Calculated properties

At the HSE level, monoclinic ordered SnSSe0.5Te0.5 (space group P21/m, No. 11) shows a calculated energy band gap of 0.0 eV.
At the SevenNet-l3i5 (machine-learned potential) level, orthorhombic MgSc3S (space group Cmcm, No. 63) shows an E_form of -0.7 eV per atom.
According to r²SCAN, tetragonal Mg5RhZn (space group P4/mmm, No. 123) has a D(E) averaged from about 0.2 eV below to about 0.2 eV above EF of 0.402 states/eV per atom, a G_VRH of 27.79 GPa, an E_VRH of 71.61 GPa, a single-crystal elastic constant C11 of 106.2 GPa, a single-crystal elastic constant C12 of 20.00 GPa and a single-crystal elastic constant C13 of 46.16 GPa.
According to rev-vdW-DF2, tetragonal BiOBr (space group P4/nmm, No. 129) has a directionally averaged hole effective mass (harmonic mean) of 1.065 m_0.
At the GGA-PBEsol level, BeCu2PbS4 (space group I-42m) shows a D(E) averaged from about 0.2 eV below to about 0.2 eV above EF of 0.358 states/eV per atom.
At the r²SCAN level, monoclinic Rb2Au2HfTe4 (space group C2/m, No. 12) shows an average distance from the Au site to its 6 nearest neighbors of 2.856 Å.
At the r²SCAN level, Co4FePtNi12 (space group P-1) (-1% uniaxial strain along [100]) shows a magnetic moment of 1.1 Bohr magnetons per atom.
According to LDA, cubic NbRuCo4 (space group F-43m, No. 216) (remark: doubtful) has a mean atomic volume of 11 A^3/atom.
At the HSE level, Rb2Zn3Cd5P2As4 (space group Fmm2) shows a calculated energy band gap of 0.9 eV.
According to HSE, Sc2CuGe3 (space group P-6m2) has a min. optical phonon freq. at Γ (imag. as negative) of 57.40 cm-1.
At the r²SCAN level, cubic MoCr4In (space group F-43m, No. 216) shows a νH of 0.310, a longitudinal sound velocity vl (polycrystalline) of 6.476 km/s, a polycrystalline shear wave velocity of 3.398 km/s and an elastic Debye temperature θD of 476.2 K.
At the r²SCAN level, L21 TiFe2Ga ((001) biaxial strain, ε∥ = +1.5%, ε⊥ = 0) (remark: doubtful: the cells may differ in a second way, such as a distortion that only some of them made, so their differences needn't come from the stated change) shows a D(E) averaged from about 0.2 eV below to about 0.2 eV above EF of 1.054 states/eV per atom.
At the LDA level, RbAg3I6 (space group Cmmm) (at 6 GPa) shows a D(E) averaged from about 0.2 eV below to about 0.2 eV above EF of 0.574 states/eV per atom.
At the MACE-MPA-0+D3(BJ) (machine-learned potential) level, monoclinic C4H9PO4Te (space group Pc, No. 7) shows a mean atomic volume of 12 A^3/atom.
At the optPBE-vdW level, MnBSi (space group P21/m) shows a D(E) averaged from about 0.2 eV below to about 0.2 eV above EF of 0.202 states/eV per atom.
According to SG4, trigonal Fr2HfCl6 (space group P-3m1, No. 164) (remark: doubtful) has a directionally averaged hole effective mass (harmonic mean) of 3.643 m_0.